Simulation summary

amorphous MoO3 with 4.1 OH per nm² (a model of molybdenum's native oxide), reaction BuPO3H2* → BuPO3H2 at a full inhibitor layer of butylphosphonic acid (bound by BuPO3H2 + OH* → PC4H10O3* + H2O; 3.4 per nm²), 1.46 nm² cell; transition-state theory on optB88-vdW//r²SCAN+rVV10 (remark: r2SCAN+rVV10 missed its lab check on layers' densities and losses; from a constrained structure, not a true saddle; one patch of a glass that a learned potential made; with estimated vibrations); log10 of the net turnover frequency in s⁻¹ at 150 °C, neglecting competing reactions -7.8; log10 of the net turnover frequency in s⁻¹ at 250 °C, neglecting competing reactions -2.3; log10 of the net turnover frequency in s⁻¹ at 350 °C, neglecting competing reactions 1.4; log10 of the net turnover frequency in s⁻¹ at 450 °C, neglecting competing reactions 3.7
pristine (100) surface of TiN, reaction Ru(chd)(CO)3 → C9H7O3Ru* + H* (by C-H scission, on the surface's metal atoms; Ru(chd)(CO)3 = tricarbonyl(1,3-cyclohexadiene)ruthenium) at a full inhibitor layer of ethanol (bound by EtOH → C2H5O* + ½ H2; 6.7 per nm²), supercell area 1.78 nm², p_gas = 10 Pa; transition-state theory on rev-vdW-DF2//r²SCAN+rVV10 (remark: not checked against measurements; from a constrained structure, not a true saddle; its electronic state is in doubt; the final products' energy is unknown; with estimated vibrations); log10 of the net turnover frequency in s⁻¹ at 150 °C, neglecting competing reactions -40.0; log10 of the net turnover frequency in s⁻¹ at 250 °C, neglecting competing reactions -32.7; log10 of the net turnover frequency in s⁻¹ at 350 °C, neglecting competing reactions -27.8
clean iridium (111) surface, reaction [C4H9S]* + MoO2Cl2 → Cl* + [C4H9S]MoO2Cl at a full inhibitor layer of butanethiol (bound by BuSH → C4H9S* + ½ H2; 5.7 per nm²), less one molecule per cell,, supercell area 1.59 nm², p_gas = 10 Pa; transition-state theory on r²SCAN+rVV10 (remark: not checked against measurements; from a constrained structure, not a true saddle; the adsorbed precursor is ionized, so this holds only at about one per cell; the products lie above the transition state; the separated products may be too high; the top may be a constrained point on the way into the layer; with estimated vibrations); log10 of the net turnover frequency in s⁻¹ at 250 °C, neglecting competing reactions -6.7; log10 of the net turnover frequency in s⁻¹ at 400 °C, neglecting competing reactions -4.0; log10 of the net turnover frequency in s⁻¹ at 550 °C, neglecting competing reactions -2.2
amorphous HfO2 with 6.7 OH per nm², reaction O-H* + MoCp2H2 → O-MoH2(C5H5)* + CpH (MoCp2H2 = bis(cyclopentadienyl)dihydridomolybdenum), 1.19 nm² cell, gas at 10 Pa; transition-state theory on r²SCAN+rVV10 (remark: this method missed its lab check on sticking probabilities; an upper limit; one patch of a glass that a learned potential made); log10 of the net turnover frequency in s⁻¹ at 150 °C, neglecting competing reactions -12.4; log10 of the net turnover frequency in s⁻¹ at 250 °C, neglecting competing reactions -9.0; log10 of the net turnover frequency in s⁻¹ at 350 °C, neglecting competing reactions -7.8; log10 of the net turnover frequency in s⁻¹ at 450 °C, neglecting competing reactions -6.9
amorphous Al2O3 with 7.2 OH/nm², reaction O-H* + MoO2Cl2 → O-MoO2Cl* + HCl at a full inhibitor layer of (dimethylamino)dimethyl(3,3,3-trifluoropropyl)silane (bound by SiMe2(C2H4CF3)(NMe2) + H* → SiC5H10F3* + C2H7N; 1.8 per nm²), supercell area 1.11 nm², p_gas = 10 Pa; transition-state theory on HSE06-D3(BJ)//r²SCAN+rVV10 (remark: not checked against measurements; from a constrained structure, not a true saddle; one patch of a glass that a learned potential made; the separated products may be too high; the slab has a lower form; with estimated vibrations); log10 of the net turnover frequency in s⁻¹ at 250 °C, neglecting competing reactions -5.4; log10 of the net turnover frequency in s⁻¹ at 400 °C, neglecting competing reactions -4.6; log10 of the net turnover frequency in s⁻¹ at 550 °C, neglecting competing reactions -4.1
clean tungsten (110) surface, reaction SiH(NMe2)3 → Si(NMe2)3* + H* (SiH(NMe2)3 = tris(dimethylamino)silane) at a full inhibitor layer of butanethiol (bound by BuSH → C4H9S* + ½ H2; 6.1 per nm²), supercell area 1.48 nm², p_gas = 10 Pa; transition-state theory on optB88-vdW//r²SCAN+rVV10 (remark: not checked against measurements; from a constrained structure, not a true saddle; the final products' energy is unknown; the inhibitors move aside, over an unknown barrier; with estimated vibrations); log10 of the net turnover frequency in s⁻¹ at 150 °C, neglecting competing reactions -97.6; log10 of the net turnover frequency in s⁻¹ at 250 °C, neglecting competing reactions -79.7; log10 of the net turnover frequency in s⁻¹ at 350 °C, neglecting competing reactions -67.6
clean rhodium (111) surface, reaction [C5H14NSi]* + Hf(NMe2)4 → NMe2* + [C5H14NSi]Hf(NMe2)3* (Hf(NMe2)4 = tetrakis(dimethylamido)hafnium) at a full inhibitor layer of (dimethylamino)trimethylsilane (bound by SiMe3(NMe2) → SiC5H14N* + ½ H2; 2.0 per nm²), supercell area 0.99 nm², p_gas = 10 Pa; transition-state theory on rev-vdW-DF2//r²SCAN+rVV10 (remark: not checked against measurements; from a constrained structure, not a true saddle; its electronic state is in doubt; r2SCAN+rVV10's magnetism here may be an artefact; the final products' energy is unknown; with estimated vibrations); log10 of the net turnover frequency in s⁻¹ at 150 °C, neglecting competing reactions -43.4; log10 of the net turnover frequency in s⁻¹ at 250 °C, neglecting competing reactions -36.5; log10 of the net turnover frequency in s⁻¹ at 350 °C, neglecting competing reactions -31.7
amorphous SiO2 with 4.1 OH per nm², carrying the product of O-H* + CoCp2 → O-Co(C5H5)* + CpH, reaction Co(C5H5)* + H2 → CoH(C5H5)* + H* (with that H on an atom that held the fragment), 1.45 nm² cell, gas at 10 Pa; transition-state theory on rev-vdW-DF2//r²SCAN+rVV10 (remark: not checked against measurements; a spin crossing wasn't calculated; an unconfirmed saddle; one patch of a glass that a learned potential made; the precursor's own reaction is doubtful; the product can fall back, so it assumes a further step that takes 1 s; the slab has a lower form; with estimated vibrations); log10 of the net turnover frequency in s⁻¹ at 150 °C, neglecting competing reactions -12.6; log10 of the net turnover frequency in s⁻¹ at 250 °C, neglecting competing reactions -12.6; log10 of the net turnover frequency in s⁻¹ at 350 °C, neglecting competing reactions -12.7; log10 of the net turnover frequency in s⁻¹ at 450 °C, neglecting competing reactions -12.7
hydroxyl-covered wurtzite ZnO(0001) (bridging OH coverage 5.6 nm⁻²), reaction O-H* + RuCp2 → O-Ru(C5H5)* + CpH (RuCp2 = bis(cyclopentadienyl)ruthenium), supercell area 1.08 nm², p_gas = 10 Pa; transition-state theory on HSE06-D3(BJ)//r²SCAN+rVV10 (remark: r2SCAN+rVV10 missed its lab check on sticking probabilities; the polar slab has an unscreened field); log10 of the net turnover frequency in s⁻¹ at 150 °C, neglecting competing reactions -14.5; log10 of the net turnover frequency in s⁻¹ at 250 °C, neglecting competing reactions -11.8; log10 of the net turnover frequency in s⁻¹ at 350 °C, neglecting competing reactions -10.0; log10 of the net turnover frequency in s⁻¹ at 450 °C, neglecting competing reactions -8.7
bare Ru(0001), reaction Ru(tmm)(CO)3 → Ru(tmm)(CO)2* + CO* (Ru(tmm)(CO)3 = tricarbonyl(trimethylenemethane)ruthenium) at a full inhibitor layer of 1-octanethiol (bound by OctSH → C8H17S* + ½ H2; 5.7 per nm²), less one molecule per cell,, 1.57 nm² cell, gas at 10 Pa; transition-state theory on r²SCAN+rVV10 (remark: not checked against measurements; from a constrained structure, not a true saddle; the inhibitors move aside, over an unknown barrier; the reference layer relaxed to a lower form; the top may be a constrained point on the way into the layer; with estimated vibrations); log10 of the net turnover frequency in s⁻¹ at 150 °C, neglecting competing reactions -11.8; log10 of the net turnover frequency in s⁻¹ at 250 °C, neglecting competing reactions -9.9; log10 of the net turnover frequency in s⁻¹ at 350 °C, neglecting competing reactions -8.5
H/Si(100)-(2×1) at one H per dimer atom, reaction SnCl4 → SnCl3* + Cl*, supercell area 1.18 nm², p_gas = 10 Pa; transition-state theory on HSE06-D3(BJ)//r²SCAN+rVV10 (remark: r2SCAN+rVV10 missed its lab check on sticking probabilities; an approximate top, which may be no true saddle; the product can fall back, so it assumes a further step that takes 1 s; with estimated vibrations); log10 of the net turnover frequency in s⁻¹ at 150 °C, neglecting competing reactions -8.7; log10 of the net turnover frequency in s⁻¹ at 250 °C, neglecting competing reactions -6.9; log10 of the net turnover frequency in s⁻¹ at 350 °C, neglecting competing reactions -5.7; log10 of the net turnover frequency in s⁻¹ at 450 °C, neglecting competing reactions -5.5
clean cobalt (0001) surface, reaction HfCp2Me2 → Hf(C5H5)2Me* + Me* (HfCp2Me2 = bis(cyclopentadienyl)dimethylhafnium), supercell area 0.84 nm², p_gas = 10 Pa; transition-state theory on optB88-vdW//r²SCAN+rVV10 (remark: r2SCAN+rVV10 missed its lab check on sticking probabilities; an approximate top, which may be no true saddle; crowded by its periodic images; the product can fall back, so it assumes a further step that takes 1 s; with estimated vibrations); log10 of the net turnover frequency in s⁻¹ at 150 °C, neglecting competing reactions 3.4; log10 of the net turnover frequency in s⁻¹ at 250 °C, neglecting competing reactions -0.3; log10 of the net turnover frequency in s⁻¹ at 350 °C, neglecting competing reactions -2.9; log10 of the net turnover frequency in s⁻¹ at 450 °C, neglecting competing reactions -4.7
clean copper (111) surface, reaction Ru(EtCp)2 → Ru(EtCp)* + EtCp* (Ru(EtCp)2 = bis(ethylcyclopentadienyl)ruthenium) at a full inhibitor layer of butylsilane (bound by SiH3(nBu) → SiC4H11* + ½ H2; 6.1 per nm²), supercell area 1.48 nm², p_gas = 10 Pa; transition-state theory on optB88-vdW//r²SCAN+rVV10 (remark: not checked against measurements; a surface atom is drawn up, over an unknown barrier; from a constrained structure, not a true saddle; its electronic state is in doubt; the final products' energy is unknown; with estimated vibrations); log10 of the net turnover frequency in s⁻¹ at 150 °C, neglecting competing reactions -51.7; log10 of the net turnover frequency in s⁻¹ at 250 °C, neglecting competing reactions -41.9; log10 of the net turnover frequency in s⁻¹ at 350 °C, neglecting competing reactions -35.3
amorphous Si3N4 with 4.3 NH2 and 4.3 NH per nm², reaction N-H* + Ru(EtCp)(dmpd) → N-Ru(dmpd)* + EtCpH (Ru(EtCp)(dmpd) = (2,4-dimethylpentadienyl)(ethylcyclopentadienyl)ruthenium) at a full inhibitor layer of butanal (bound by butanal → C4H8O*; 0.9 per nm²), 1.16 nm² cell, gas at 10 Pa; transition-state theory on optB88-vdW//r²SCAN+rVV10 (remark: not checked against measurements; crowded by its periodic images; its edge-sharing tetrahedra may be unusually reactive; one patch of a glass that a learned potential made; the slab has a lower form; with estimated vibrations); log10 of the net turnover frequency in s⁻¹ at 150 °C, neglecting competing reactions -14.9; log10 of the net turnover frequency in s⁻¹ at 250 °C, neglecting competing reactions -11.3; log10 of the net turnover frequency in s⁻¹ at 350 °C, neglecting competing reactions -9.0
model Ru native oxide: disordered RuO2 overlayer on Ru(0001), 3.8 OH per nm², reaction O-H* + hexyne → O-(hexyne·H)* (hexyne = 3-hexyne), supercell area 1.57 nm², p_gas = 10 Pa; transition-state theory on optB88-vdW//r²SCAN+rVV10 (remark: r2SCAN+rVV10 missed its lab check on sticking probabilities; a structure isn't fully relaxed; its electronic state is in doubt; one patch of a glass that a learned potential made; other bonds change too; the path was followed in a higher electronic state; the product can fall back, so it assumes a further step that takes 1 s; with estimated vibrations); log10 of the net turnover frequency in s⁻¹ at 150 °C, neglecting competing reactions -5.6; log10 of the net turnover frequency in s⁻¹ at 250 °C, neglecting competing reactions -4.7; log10 of the net turnover frequency in s⁻¹ at 350 °C, neglecting competing reactions -4.1; log10 of the net turnover frequency in s⁻¹ at 450 °C, neglecting competing reactions -5.0
H/Ge(100)-(2×1) at one H per dimer atom, reaction Ge-H* + SiHCl3 → Ge-Cl* + SiH2Cl2, supercell area 1.28 nm², p_gas = 10 Pa; transition-state theory on rev-vdW-DF2//r²SCAN+rVV10 (remark: this method missed its lab check on sticking probabilities); log10 of the net turnover frequency in s⁻¹ at 150 °C, neglecting competing reactions -11.6; log10 of the net turnover frequency in s⁻¹ at 250 °C, neglecting competing reactions -9.3; log10 of the net turnover frequency in s⁻¹ at 350 °C, neglecting competing reactions -7.7; log10 of the net turnover frequency in s⁻¹ at 450 °C, neglecting competing reactions -6.6